Calculated properties

crystal	symmetry	system	functional	result
GdYO3	P3m1	-	PBE	volume 14.1 Å³ per atom
GeSiS2Se2	C2	C2 order with 50% unlike pairs	PBE	mean electron effective mass 0.51 electron masses
CrAl3O6	R3	-	PBEsol	formation energy -2.81 eV per atom
Rb2P3	Fmmm	at the lattice parameters of Rb2As3	HSE06	theoretical smallest direct gap 1.437 eV